Calculated properties

α-cristobalite SiO2(101) with 4.9 single silanols per nm², reaction O-Ni(EtCp)* + H2O → O-Ni(OH)* + EtCpH (co-reactant's ligand exchange; following O-H* + Ni(EtCp)2 → O-Ni(EtCp)* + EtCpH; the grafted Ni is bonded to one O and one OH of the surface), 1.63 nm² cell; r²SCAN+rVV10; ΔZPE‡ (transition state minus adsorbed state): -0.16 eV; zero-point vibrational energy (ZPVE) correction to the TS energy, relative to the separated reactants: -0.03 eV; zero-point vibrational contribution to ΔE_ads in the pre-reaction state: 0.13 eV; zero-point energy correction to the reaction energy from the separated reactants to the separated products: 0.07 eV